Simulation summary

formula; symmetry; theory; result
Y2Zr3Zn2; R3m, #160; DFT-r2SCAN; "Zr–Zn nearest-neighbor distance 2.77 Å; Zr–Zr nearest-neighbor distance 2.88 Å; Y–Zn nearest-neighbor distance 2.97 Å"
Ag5BiSe5; C2/m; DFT-r2SCAN; bulk modulus B 46 GPa